First-principles data

When a (001)-oriented surface of Hf3Sc2Mg3O3N5 (P4/mmm, #123) is calculated with r2SCAN meta-GGA, the surface energy is 1.24 J/m2.
When Ac2AlP3 (Pnma) is calculated with r2SCAN meta-GGA, the energy of formation is -1.40 eV/atom.
We ran r2SCAN meta-GGA on Pd7AgO12 (P2/m, #10) and found that its net moment is 0.03 μB/atom.
When YO(NO3) (C2/m) is calculated with HSE06+D3, the calculated band gap is 5.23 eV.
We ran r2SCAN meta-GGA on a (112)-oriented surface of SnNi2Co2Mn2Ge (Pmmm, #47) and found that its surface energy is 1.65 J/m2.
We ran r2SCAN meta-GGA on Os4Ti5 (R-3, #148) and found that its calculated band gap is 0.00 eV.
We ran HSE06 hybrid DFT on Nb3AlCu11GdO16 (P1, #1) and found that its calculated least direct gap is 2.18 eV.
We ran r2SCAN+rVV10 on La3NTe3 (Cmce, #64) and found that its bulk modulus is 55 GPa.
When Sc3O (P-3m1) is calculated with r2SCAN meta-GGA, the bulk modulus is 80 GPa.
We ran r2SCAN meta-GGA on CuLa2Ca2Sb4S12 (P1, #1) and found that its volume is 23.7 Å³/atom.
When the (100) surface of Cu2ZnSiTe2Se2 (C2) is calculated with r2SCAN meta-GGA (remark: may be polar), the surface energy is 0.70 J/m2.
We ran the study of a defect (r2SCAN, against HSE06's band edges) on interstitial H in Cu2BeSiTe4 (I-4) and found that its defect's formation energy in mid-gap, under the growth that favours it is 1.67 eV.
We ran r2SCAN meta-GGA on Hf4Ru7As6 (Im-3m) and found that its net moment is 0.00 μB/atom.
When UNa8O6 (R-3, #148) is calculated with r2SCAN meta-GGA, the volume is 13.7 Å³/atom.
When CsLiSn2 (P1) is calculated with r2SCAN+rVV10, the flatness of the equilibrium shape is 1.16, the share of the equilibrium shape on its main form of face is 19 % and the sphericity of the equilibrium shape is 0.93.
We ran r2SCAN meta-GGA on La2BaGeS2 (P-3m1, #164) and found that its net moment is 0.00 μB/atom.